Calculations on the gas-phase dissociation TaEtCl2⁺ (rearranged) → TaCl2 + C2H5⁺ with ωB97M-V//ωB97X-D3(BJ) (remark: not checked against measurements; a ground state's spin is unsure) yield a dissociation energy at 0 K of 4.25 eV.

With ωB97M-V//ωB97X-D3(BJ), we obtain for the gas-phase dissociation ZrF3Cl⁻ → ZrF2Cl⁻ + F (remark: not checked against measurements) a dissociation energy at 0 K of 6.35 eV.

Calculations on the reaction W(CO)5(PH3)⁺(g) → W(CO)4(PH3)⁺(g) + CO(g) with ωB97M-V//ωB97X-D3(BJ) (remark: not checked against measurements; far from the other functionals) yield a dissociation energy at 0 K of 1.74 eV.

Calculations on the gas-phase dissociation Rh(NMe2)2⁻ → Rh(NMe2)⁻ + NMe2 with ωB97M-V//ωB97X-D3(BJ) (remark: not checked against measurements; a ground state's spin is unsure; spin-contaminated) yield a dissociation energy at 0 K of 2.95 eV.

With ωB97M-V//ωB97X-D3(BJ), we obtain for the gas-phase dissociation TiCl(OMe)2⁺ → Ti(OMe)2 + Cl⁺ (remark: not checked against measurements) a dissociation energy at 0 K of 10.36 eV.

Calculations on the gas-phase dissociation WCl3⁻ → WCl2 + Cl⁻ with ωB97M-V//ωB97X-D3(BJ) (remark: not checked against measurements; a ground state's spin is unsure) yield a dissociation energy at 0 K of 2.72 eV.

With ωB97M-V//ωB97X-D3(BJ), we obtain for the gas-phase dissociation HfCpH3⁻ → HfCpH2 + H⁻ (remark: not checked against measurements) a dissociation energy at 0 K of 2.96 eV.

Calculations on SiBr3⁺ formation from gaseous SiBr3I⁺ by neutral loss of I with ωB97M-V//ωB97X-D3(BJ) (remark: not checked against measurements) yield a dissociation energy at 0 K of 0.81 eV.

With ωB97M-V//ωB97X-D3(BJ), we obtain for the gas-phase dissociation ZrFCl2⁻ → ZrCl2 + F⁻ (remark: not checked against measurements; a ground state's spin is unsure) a dissociation energy at 0 K of 4.80 eV.

With ωB97M-V//ωB97X-D3(BJ), we obtain for the gas-phase dissociation RhFCl⁻ → RhF⁻ + Cl (remark: not checked against measurements; a ground state's spin is unsure) a dissociation energy at 0 K of 5.28 eV.

With ωB97M-V//ωB97X-D3(BJ), we obtain for SFBr⁺ → Br⁺ + SF in the gas phase (remark: not checked against measurements) a dissociation energy at 0 K of 4.48 eV.

Calculations on the dissociation of LaFCl2⁻ into LaCl2⁻ and F in the gas phase with ωB97M-V//ωB97X-D3(BJ) (remark: not checked against measurements) yield a dissociation energy at 0 K of 6.69 eV.

Calculations on the gas-phase dissociation allyl⁻ → CH2CHCH + H⁻ (parent molecule: allyl radical) with ωB97M-V//ωB97X-D3(BJ) (remark: not checked against measurements) yield a dissociation energy at 0 K of 4.38 eV.

With ωB97M-V//ωB97X-D3(BJ), we obtain for the gas-phase dissociation Ga(SH)⁻ → Ga⁻ + SH (remark: not checked against measurements; an atom's spin-orbit lowering may be too small) a dissociation energy at 0 K of 3.59 eV.

Calculations on the dissociation of AsCl2(SH)⁻ into AsCl(SH)⁻ and Cl in the gas phase with ωB97M-V//ωB97X-D3(BJ) (remark: not checked against measurements) yield a dissociation energy at 0 K of 3.13 eV.

With ωB97M-V//ωB97X-D3(BJ), we obtain for the gas-phase dissociation BH2(NEtMe)⁺ → BH2⁺ + NEtMe (remark: not checked against measurements) a dissociation energy at 0 K of 4.79 eV.

With ωB97M-V//ωB97X-D3(BJ), we obtain for the gas-phase dissociation RhCp(CO)⁻ → Rh(CO)⁻ + Cp (remark: not checked against measurements) a dissociation energy at 0 K of 3.43 eV.

With ωB97M-V//ωB97X-D3(BJ), we obtain for the gas-phase dissociation Ph⁺ → C6H4 (SMILES c1ccccc#1) + H⁺ (parent molecule: phenyl radical) (remark: not checked against measurements) a dissociation energy at 0 K of 9.00 eV.

With ωB97M-V//ωB97X-D3(BJ), we obtain for the gas-phase dissociation GaClI⁺ → GaI⁺ + Cl (remark: not checked against measurements) a dissociation energy at 0 K of 3.50 eV.

With ωB97M-V//ωB97X-D3(BJ), we obtain for the gas-phase dissociation SbH2(tBu)⁺ → SbH(tBu)⁺ (rearranged) + H (remark: not checked against measurements) a dissociation energy at 0 K of 2.14 eV.

With ωB97M-V//ωB97X-D3(BJ), we obtain for the gas-phase dissociation TaOCl⁻ → TaCl⁻ + O (remark: not checked against measurements) a dissociation energy at 0 K of 8.47 eV.

Calculations on the gas-phase dissociation Cr(acac)2⁺ → Cr(acac) + acac⁺ (rearranged) (acac: acetylacetonato) with ωB97M-V//ωB97X-D3(BJ) (remark: not checked against measurements) yield a dissociation energy at 0 K of 7.07 eV.

Calculations on YO⁺ formation from gaseous YOCl⁺ by neutral loss of Cl with ωB97M-V//ωB97X-D3(BJ) (remark: not checked against measurements) yield a dissociation energy at 0 K of 1.98 eV.

Calculations on the gas-phase dissociation Se(SMe)2⁻ → Se(SMe)⁻ + SMe with ωB97M-V//ωB97X-D3(BJ) (remark: not checked against measurements) yield a dissociation energy at 0 K of 1.00 eV.

With ωB97M-V//ωB97X-D3(BJ), we obtain for the gas-phase dissociation InCl2(StBu)⁺ → InCl2 + StBu⁺ (rearranged) (remark: not checked against measurements) a dissociation energy at 0 K of 0.31 eV.

With ωB97M-V//ωB97X-D3(BJ), we obtain for the gas-phase dissociation FeCl(CO)⁻ → Fe(CO) + Cl⁻ (remark: not checked against measurements; spin-contaminated; a ground state's spin is unsure) a dissociation energy at 0 K of 2.81 eV.

Calculations on the gas-phase dissociation Zr(OMe)4(CO)⁻ → Zr(OMe)4⁻ + CO with ωB97M-V//ωB97X-D3(BJ) (remark: not checked against measurements) yield a dissociation energy at 0 K of 0.96 eV.

With ωB97M-V//ωB97X-D3(BJ), we obtain for the dissociation of CHCl⁻ into CCl and H⁻ in the gas phase (remark: not checked against measurements) a dissociation energy at 0 K of 3.78 eV.

Calculations on the gas-phase dissociation TaO(NH2)2⁺ → TaO(NH2)⁺ + NH2 with ωB97M-V//ωB97X-D3(BJ) (remark: not checked against measurements) yield a dissociation energy at 0 K of 4.77 eV.

Calculations on the gas-phase dissociation MgCl(OtBu)⁺ → MgCl⁺ + OtBu with ωB97M-V//ωB97X-D3(BJ) (remark: not checked against measurements) yield a dissociation energy at 0 K of 2.79 eV.

Calculations on SnF⁺ formation from gaseous SnFI⁺ by neutral loss of I with ωB97M-V//ωB97X-D3(BJ) (remark: not checked against measurements) yield a dissociation energy at 0 K of 0.81 eV.

With ωB97M-V//ωB97X-D3(BJ), we obtain for the dissociation of HfCl(NH2)3⁻ into Hf(NH2)3 and Cl⁻ in the gas phase (remark: not checked against measurements; the ion is at best metastable; a dipole-bound anion wouldn't show in this basis) a dissociation energy at 0 K of 1.60 eV.